Computed values

Within r2SCAN, FeAl₂Se₄ (iron aluminum selenide) (I-4, #82) is found to have a Fe 3d orbital occupancy per atom of 6.4, a VBM-referenced center of mass of the occupied Fe 3d partial DOS of -3.11 eV, an Al 3p orbital occupancy per atom of 1.7, a Se 4p orbital occupancy per atom of 4.7 and a VBM-referenced center of mass of the occupied Se 4p partial DOS of -3.19 eV.
Within r2SCAN, La2Au4Al3Ge (P-4m2) is found to have an absolute value of the nuclear quadrupole coupling constant of germanium of 26.8 MHz and a frequency of the uppermost Ge NQR line of 4.47 MHz.
Within r2SCAN, intermetallic Cu₇Zn₂Ga₂ (Imm2, #44) is found to have an unscreened plasma frequency of 6.87 eV, an rms electron group velocity at EF of 9.39 ×10⁵ m/s, a ρλ of 10.4 ×10⁻¹⁶ Ω m², a smallest intraband plasma frequency of 5.71 eV, a largest intraband plasma frequency of 7.83 eV and a resistivity–mean free path product along the best axis of 8.47 ×10⁻¹⁶ Ω m².
intermetallic Y₃CuGa₂Al₃ (P-62m, #189) was studied in r2SCAN, where its ħω_p (intraband, unscreened) equals 3.32 eV, its smallest principal Drude plasma energy ħω_p equals 2.81 eV, its lowest-energy plasmon equals 14.29 eV, its solar absorptance at zero transmittance equals 44 %, its VLT (10 nm film) equals 22 % and its hyperbolic bandwidth equals 0.00 eV.
intermetallic Ru₅Rh₇ (Cmmm, #65) was studied in r2SCAN, where its Re εr at 633 nm wavelength equals -37 and its ε″(633 nm) equals 41.
C13H10FNO4S (Pc) was studied in r2SCAN+SOC, where its valence-band spin splitting Δv equals 0.00 meV and its energy separation of the spin-split conduction bands equals 0.00 meV.
intermetallic V₅Mn₄Ga (P4/mmm, #123) was studied in r2SCAN, where its average Bader charge of V equals 0.61 e, its average Bader charge of Mn equals -0.56 e and its average Bader charge of Ga equals -0.79 e.
BaPtAuSb₂ (barium platinum gold antimonide) (P2₁/m, #11) was studied in r2SCAN+rVV10, where its small-sphere absorption in water over the 400–700 nm range equals 19 μm²/μm³ and its small-sphere absorption in water over the 700–1350 nm range equals 8.5 μm²/μm³.
Within r2SCAN+rVV10, LaSbTe (P4/nmm, #129) is found to have an electric field gradient (EFG) Vzz at lanthanum nuclei of 2.60 ×10²¹ V/m², an asymmetry parameter η of the La EFG tensor of 0.00, an absolute value of the nuclear quadrupole coupling constant of lanthanum of 12.9 MHz, a frequency of the uppermost La NQR line of 2.77 MHz, an electric field gradient (EFG) Vzz at antimony nuclei of -47.0 ×10²¹ V/m² and an asymmetry parameter η of the Sb EFG tensor of 0.00.
Cu2FeSnS4 (I-42m) was studied in r2SCAN, where its average Bader volume per Cu atom equals 13.8 Å3, its average Bader volume per Fe atom equals 13.1 Å3, its average Bader volume per Sn atom equals 18.9 Å3 and its average Bader volume per S atom equals 24.5 Å3.
NaOsOCl₄ (C2/m, #12) was studied in r2SCAN+rVV10, where its electron effective mass parallel to the layers equals 12 m0, its electron effective mass for density of states calculations equals 6.9 m0, its effective conduction band density of states (300 K) equals 4.6e+20 per cm³, its splitting between the lowest CB and the next like-spin CB equals 0.60 eV, its valence-band hole effective mass equals 0.77 m0 and its in-plane mh* equals 0.52 m0.
LaIrIn₂Te (lanthanum iridium indium telluride) (P4/mmm, #123) was studied in r2SCAN+rVV10, where its 5d-projected local density of states at the Fermi level per eV per lanthanum atom equals 0.19, its 4f-projected local density of states at the Fermi level per eV per lanthanum atom equals 0.057, its 5d-projected local density of states at the Fermi level per eV per iridium atom equals 0.044, its 5s-projected local density of states at the Fermi level per eV per indium atom equals 0.012, its 5p-projected local density of states at the Fermi level per eV per indium atom equals 0.24 and its 5s-projected local density of states at the Fermi level per eV per tellurium atom equals 0.008.
barium bismuthate (C2/m, #12) was studied in r2SCAN, where its stiffness coefficient c44 equals 54.4 GPa, its stiffness coefficient c55 equals 38.4 GPa, its stiffness coefficient c66 equals 36.2 GPa, its stiffness coefficient c15 equals 9.3 GPa, its stiffness coefficient c25 equals 5.0 GPa and its stiffness coefficient c35 equals 2.4 GPa.
Within r2SCAN, intermetallic La₆Co₂Zn (Immm, #71) is found to have an average Bader charge of La of 0.72 e, an average Bader charge of Co of -1.46 e and an average Bader charge of Zn of -1.42 e.
Sc₂Ti₃TaN₆ (scandium titanium tantalum nitride) (C2/m, #12) was studied in r2SCAN, where its calculated E_gap equals 0.00 eV.
Ti2Ga3 (Fdd2) was studied in r2SCAN, where its average Bader charge of Ti equals 1.17 e and its average Bader charge of Ga equals -0.78 e.
Within r2SCAN, intermetallic ScPd₂Zn (P4/mmm, #123) is found to have a modulus of rigidity (G) of 46.2 GPa, a Young's modulus of elasticity of 124 GPa, a Poisson coefficient of 0.35, a density of 8.47 g/cc, a K of 135 GPa and a universal anisotropy of 2.0.
Within r2SCAN, intermetallic Pr₂Co₂Al (C2/c, #15) is found to have an interband imaginary permittivity ε″ at 0.5 eV of 70, an interband imaginary permittivity ε″ at 0.75 eV of 54, an interband imaginary permittivity ε″ at 1 eV of 43, an interband imaginary permittivity ε″ at 1.25 eV of 38, an interband imaginary permittivity ε″ at 1.5 eV of 34 and an interband imaginary permittivity ε″ at 2 eV of 25.
intermetallic Sr₂Ni₂In (Immm, #71) was studied in r2SCAN, where its interband imaginary permittivity ε″ at 3 eV equals 8.6 and its interband imaginary permittivity ε″ at 5 eV equals 2.9.
Within r2SCAN, CuAgSn4 (C2/c) is found to have a cell volume per atom of 23.8 Å³ per atom.
VMoB₂ (vanadium molybdenum boride) (Amm2, #38) was studied in r2SCAN, where its spectral reflectance R(λ) at 450 nm equals 45 %, its spectral reflectance R(λ) at 550 nm equals 54 %, its spectral reflectance R(λ) at 633 nm equals 56 % and its spectral reflectance R(λ) at 650 nm equals 56 %.
Within r2SCAN, La4MgRh (F-43m) is found to have a bulk elastic modulus of 43 GPa.
C₁₀H₁₄ClN₃O₂ (Cc, #9) was studied in r2SCAN+rVV10, where its N 2p orbital occupancy per atom equals 3.5, its VBM-referenced center of mass of the occupied N 2p partial DOS equals -5.48 eV, its Cl 3p orbital occupancy per atom equals 5.7 and its VBM-referenced center of mass of the occupied Cl 3p partial DOS equals -1.13 eV.
Within r2SCAN, ScCuAs2 (P4/nmm) is found to have a λ_dip (reflectance) of 520 nm and a reflectance R(λ_dip) of 48 %.
intermetallic Ta₆NbW₂ (C2/m, #12) was studied in r2SCAN, where its Ta 5d orbital occupancy per atom equals 4.0, its occupied Ta 5d band centre relative to EF equals -1.91 eV, its Nb 4d orbital occupancy per atom equals 4.3, its occupied Nb 4d band centre relative to EF equals -1.93 eV, its W 5d orbital occupancy per atom equals 5.0 and its occupied W 5d band centre relative to EF equals -2.00 eV.
SrEu₂SbBr₃ (P4/mmm, #123) was studied in r2SCAN+rVV10, where its electric field gradient (EFG) Vzz at strontium nuclei equals -9.14 ×10²¹ V/m², its asymmetry parameter η of the Sr EFG tensor equals 0.00, its absolute value of the nuclear quadrupole coupling constant of strontium equals 67.4 MHz, its frequency of the uppermost Sr NQR line equals 11.2 MHz, its electric field gradient (EFG) Vzz at europium nuclei equals -20.1 ×10²¹ V/m² and its asymmetry parameter η of the Eu EFG tensor equals 0.04.
The 193Ir Mössbauer effect in La₂Ir₄Ga₃Sb (lanthanum iridium gallium antimonide) (P-4m2, #115) was studied in r2SCAN, where its ⟨δ⟩ relative to Ir metal equals 0.31 mm/s.
intermetallic Sc₃Mg₃Pd₂ (P-62m, #189) was studied in r2SCAN, where its cell volume per atom equals 20.6 Å³ per atom.
Within HSE06, C₁₃H₁₁BF₂N₂O (P-1, #2) is found to have a calculated Eg^dir of 3.41 eV and a calculated band-gap energy (incl. SOC) of 3.39 eV.
AgZnCrF6 (P-31c) was studied in r2SCAN+U, where its average Bader charge of Ag equals 0.85 e, its average Bader charge of Zn equals 1.52 e, its average Bader charge of Cr equals 2.05 e and its average Bader charge of F equals -0.74 e.
Within r2SCAN, Ba2Ag4Zn3In (P-4m2) is found to have an interband imaginary permittivity ε″ at 0.5 eV of 80, an interband imaginary permittivity ε″ at 0.75 eV of 53, an interband imaginary permittivity ε″ at 1 eV of 37, an interband imaginary permittivity ε″ at 1.25 eV of 30, an interband imaginary permittivity ε″ at 1.5 eV of 25 and an interband imaginary permittivity ε″ at 2 eV of 17.
Within r2SCAN+SOC, C₁₆H₁₀HgN₄S₄ (C2, #5) is found to have a valence-band spin splitting Δv of 5 meV, an energy separation of the spin-split conduction bands of 1 meV and a spin-splitting strength α in the conduction band of 0.13 eV Å.